* C_i near the SiO2/4H-SiC(0001) and (000-1) interfaces (structure model 3), 0.6 Å into the amorphous SiO2 from interface 2, the C face, (000-1), of 4H-SiC against SiO2, bonded to 1 C + 1 O at charge +2, bonded to 1 C + 1 H + 1 O + 1 Si at charge -2, Fermi level at the VBM of 4H-SiC, against graphite: r2SCAN (remark: one site in one model; includes a wider rearrangement of the stack; a charge may be bound only by the small cell; not checked against measurements) ΔHf (q = -1) 4.93 eV
* self-trapped holes (a peroxide at charge +2) in amorphous In-Ga oxide (In:Ga = 1:5), on atoms up to a few Å from a valence-band-edge O atom initially bound to Ga at 1.85 and 1.90 Å and to In at 2.23 Å, Fermi energy at the conduction band edge, with respect to the perfect film: HSE06 (relaxed in HSE06) (remark: a learned potential made the glass; not checked against measurements, and a related check on crystals missed; one site in one model) charged-state formation energy (q = +2) 4.59 eV, charged-state formation energy (q = +1) 2.59 eV
* CHCNH adsorbed on Al/Cu-terminated η2-CuAl(001) (axes b < c < a): optB88-vdW//rev-vdW-DF2 (remark: the same calculation in rev-vdW-DF2 missed its lab check) formation energy relative to CH4(g), NH3(g) and H2(g) 2.60 eV
* OH adsorbed on Mo(110) precovered with 6.2 I per nm², 1.12 nm² cell: r2SCAN+rVV10//rev-vdW-DF2 (remark: the same calculation in rev-vdW-DF2 missed its lab check on clean surfaces) formation energy w.r.t. H2O(g) + H2(g) -1.13 eV, adsorption energy penalty vs. the clean surface (positive = weaker binding) 0.43 eV
* Al-terminated NiAl(100) slab with adsorbed cyclo[C(CHCH2)CCCHCH]: optB88-vdW//rev-vdW-DF2 (remark: the same calculation in rev-vdW-DF2 missed its lab check) formation energy w.r.t. CH4(g) + H2(g) 6.24 eV
* SiF(ads) on Rh(100): rev-vdW-DF2 (remark: this method missed its lab check) formation energy relative to HF(g), SiH4(g) and H2(g) -3.83 eV
* Ir(CH2CHCHCH2)Cp adsorbed on Ir(211) precovered with 7.7 NH per nm², 1.82 nm² of surface per periodic cell: RPBE//rev-vdW-DF2 (remark: the same calculation in rev-vdW-DF2 missed its lab check on clean surfaces) formation energy (against Ir(CH2CHCHCH2)Cp(g)) 0.72 eV, adsorption energy penalty vs. the clean surface (positive = weaker binding) 2.56 eV
* V_O in amorphous Sn-Zn-O (Sn:Zn = 2:1 at. ratio), mean over sites, EF = Ec, versus ½O2: DD-PBE0 (remark: a learned potential made the glass; not checked against measurements) charged-state formation energy (q = +2) 3.11 eV
* SiHBr adsorbed on Si-terminated HfSi(210) (axes b < c < a): r2SCAN+rVV10//rev-vdW-DF2 (remark: the same calculation in rev-vdW-DF2 missed its lab check) formation energy relative to SiH4(g), HBr(g) and H2(g) -1.89 eV
* atomic Si adsorbed on Si-terminated tetragonal WSi2(112) precovered with 12.9 O per nm², 1.24 nm² of surface per periodic cell: r2SCAN+rVV10//rev-vdW-DF2 (remark: the same calculation in rev-vdW-DF2 missed its lab check on clean surfaces; the surface itself rearranges; the layer rearranges into a higher form than its reference, and a lower one may exist; may include a further rebuilding of the surface) formation energy w.r.t. SiH4(g) + H2(g) 0.66 eV, adsorption energy penalty vs. the clean surface (positive = weaker binding) 0.72 eV
* nitrogen vacancy (V_N) close to the interface between amorphous Al2O3 and amorphous Si3N4, in a-Si3N4 3.1 Å from interface 2, at a site bound to 3 Si, Fermi energy at the a-Si3N4 valence-band edge, against the isolated N2 molecule: r2SCAN (remark: one site in one model; not converged with the cell's size; not checked against measurements) ΔHf (q = +1) 1.76 eV
* interstitial fluorine in amorphous indium gallium oxide (In:Ga = 2:1), site where it relaxes to a fluoride ion in the -1 charge state, F coordinated to Ga (1.98 Å) and In (2.26 Å), Fermi level at the CBM, relative to ½F2: r2SCAN (remark: a learned potential made the glass; not checked against measurements; one site in one model) charged-state formation energy (q = -1) -3.01 eV